Simulation summary

Formula; Symmetry; Case; Method; Remark; Lowest principal value of the saddle's elastic dipole less the ground state's orientation average (positive if it expands the crystal) [eV]; Middle principal value of the saddle's elastic dipole less the ground state's orientation average (positive if it expands the crystal) [eV]; Highest principal value of the saddle's elastic dipole less the ground state's orientation average (positive if it expands the crystal) [eV]
alpha-quartz germanium dioxide; -; Ga hopping between interstitial positions, path: the lowest for long-range travel along one line, charge +3; DFT (r2SCAN); "a rival form or path lies close; not checked against measurements"; -2.4; -1.8; 2.6
cubic scandium oxide; Ia3̄; Zr–vacancy pair moving on the Sc sublattice, path: the lowest for long-range travel, charge -2; DFT (r2SCAN); "a rival form or path lies close; not checked against measurements"; -18.1; -1.3; 4.2
Ni (nickel); -; In–vacancy pair moving on the Ni sublattice, path: the lowest for long-range travel; DFT (PBEsol); the same calculation in RPBE missed its lab check; -2.2; 0.9; 8.8
zinc-blende ZnSe; F-43m; Na migration by the interstitial mechanism, path: the lowest for long-range travel, charge +1; hybrid DFT (HSE06); not checked against measurements; -2.0; 4.9; 4.9
cubic calcium fluoride; -; Cr hopping between interstitial positions, path: the lowest for long-range travel, charge +1; DFT (PBEsol); "depends on the cell's size; the supercell may bias an open shell's anisotropy; not checked against measurements"; 0.4; 7.1; 13.4
InP (indium phosphide); -; Pt hopping between interstitial positions, path: the lowest for long-range travel, charge 0; DFT (r2SCAN); this method missed its lab check; -4.3; -3.7; 4.0
ZrSiO4; I41/amd; F migration by the vacancy mechanism, path: the lowest for long-range travel, on O's site, paired with a vacancy of O, charge +1; hybrid DFT (HSE06); "a rival form or path lies close; not checked against measurements"; -4.9; 1.2; 10.7
wurtzite BeO; P63mc; Cr migration by the interstitial mechanism, path: the lowest for long-range travel, charge 0; DFT (r2SCAN); "the supercell may bias an open shell's anisotropy; not checked against measurements"; -12.7; -0.6; 21.0
Au (gold); -; Ta–vacancy pair moving on the Au sublattice, path: the lowest for long-range travel; RPBE; the same calculation in PBEsol missed its lab check; 0.1; 2.5; 8.3